Simulation summary

Compound	System	Theory	Remark	Result
substrate-free HfO2 film with a thickness of 6 cation layers, cut parallel to the (100) plane of the polar Pca21 crystal	Y-doped in the outermost cation plane, 2 Hf replaced and 1 O removed per 1×2 cell of 51 Å², no adsorbates, polar axis c	PBEsol on r2SCAN+rVV10 geometries	not checked against measurements; the doped film is only metastable	dopant solution energy (bixbyite Y2O3 consumed, monoclinic HfO2 formed) 0.089 eV per Y; change in the vacuum level difference across the slab relative to the undoped slab (surface closer to the dopants minus surface farther away) -1.15 eV
freestanding (10-10)-oriented α-Al2O3 (corundum structure, R-3c) film 8 cation layers thick	indexed on a 4.8 × 4.8 × 13.0 Å cell, 2×1 cell, bare, doped with 1 Y for Al per 123 Å² cell, dopants in the outermost cation layer	r2SCAN on r2SCAN+rVV10 geometries	not checked against measurements	solution energy (taking up bixbyite Y2O3 and giving off corundum) -0.436 eV per Y; change in the vacuum level difference across the slab relative to the undoped slab (surface closer to the dopants minus surface farther away) -0.47 eV